DFT results

formula  symmetry  case  method  remark  surface energy per unit area [J/m^2]  experiment
Tl-In compound TlIn  R-3m  (10-10)-oriented surface, d_slab = 4.0 Å  GGA-PBE  -  0.3  -
wurtzite MgO  P63mc  (10-10) surface, 11.4 Å film  MS2  doubtful: it includes the strain energy of another functional's geometry  1.5  MgO (Fm-3m): mean surface energy = 1 J/m² (298 K)
lead sulfide PbS  P63mc  (11-20)-oriented surface, d_slab = 8.2 Å  PET-OMat-S (machine-learned potential)  -  0.3  -
ordered MnSi0.5Ge0.5  P21  (100)-oriented surface, d_slab = 4.6 Å  CHGNet 0.3.0 (machine-learned potential)  -  0.9  -
Au-Cu compound Au2Cu  P-3m1  (0001)-oriented surface, d_slab = 6.6 Å  GGA-PBEsol  -  0.8  -
TiO2-II  Pbcn  (010)-oriented surface, d_slab = 11.2 Å  Buckingham (force field)  -  1.8  TiO2 (rutile, P42/mnm): mean surface energy = 2.2 J/m² (surface enthalpy)
anti-CdI2-type Ti2O  P-3m1  (10-10) surface, 7.7 Å film  GGA-PBE  doubtful: it includes the strain energy of another functional's geometry  2.6  -
Hf3P2  Pnma  (010) surface, 7.1 Å film  PET-OMat-S (machine-learned potential)  -  1.9  -
ordered In0.2Ga0.8As  Imm2  (100)-oriented surface, d_slab = 8.3 Å  PET-OMat-S (machine-learned potential)  -  0.5  -
MoPb2  P6222  (0001) surface, 12.6 Å film  GGA-PBEsol  doubtful: the cell's symmetry or starting geometry may have kept it from a lower structure  0.8  -
palladium gallium aluminum germanide PdGa2Al2Ge  R3m  (11-20)-oriented surface, d_slab = 8.6 Å  PET-OMat-S (machine-learned potential)  -  0.7  -
cobalt nickel silicide CoNiSi4  R-3m  (10-10)-oriented surface, d_slab = 4.4 Å  GGA-PBEsol  -  2.0  -